First-principles data

formula	system	theory	remark	mean reaction energy (from zero up to this coverage) [eV]	mean reaction energy (from 3.3 per nm² up to this coverage) [eV]
Si0.5Ge0.5(100)-(2×1), with one H on each dimer atom, after adsorbing 4.9 HCl per nm²	reaction HCl(g) → HCl(surface, split or whole), 1.23 nm² cell	rev-vdW-DF2//r2SCAN+rVV10	r2SCAN+rVV10 missed its lab check on metals; a rebuilt layer, which a real surface needn't reach; one random arrangement of the alloy	-0.74	-0.70